DFT results

BEEF-vdW predicts that a film, in (001) orientation, of Au2 Ni1 (thickness: approx. 13 Å) has a work function of 5.1 eV. HSE06 predicts that a film, in (101) orientation, of Mg5 Y1 (approximately 13 Å in thickness, {301}-oriented with respect to the parent tetragonal axes) has a work function of 3.6 eV. PBEsol predicts that the Pd5 Zn6 (110) surface (#12) (thickness t = 10.5 Å) has a work function of 4.2 eV. rMS-RPBEl gives a film, in (100) orientation, of dititanium carbide (thickness: approx. 10 Å) a work function of 2.4 eV. mBEEF predicts that the Al2 Au2 Ba1 Mg1 (11-20) surface (#164) (thickness t = 9.0 Å) has a work function of 3.6 eV. HSE12 predicts that a sheet of ScHfTe4 (P2/m) (3 layers) has a work function of 5.9 eV. PBEsol predicts that the (11-20) surface of Y2SnN (R-3m) (3.5 Å film) has a work function of 2.8 eV. r²SCAN gives the Ca2 Ga2 Sr1 (100) surface (#127) (thickness t = 12.3 Å) a work function of 2.5 eV. HSE06 gives the Ag1 Pd3 Ti2 (101) surface (#123) (thickness t = 11.0 Å) a work function of 4.1 eV. PBEsol gives the (11-20) surface of CaYS2 (P63/mmc) (3.9 Å film) a work function of 2.8 eV. SOGGA gives a neutral S-site vacancy (VS) (next to 1 Ni) in a sheet of Ni1 S6 Ta2 (supercell size: 27 atoms) a work function of 5.3 eV. HSE06 gives the As6 Ca3 Hf1 Sc2 (010) surface (#12) (thickness t = 5.9 Å) (remark: doubtful: this k-mesh is coarse for a metal) a work function of 4.1 eV.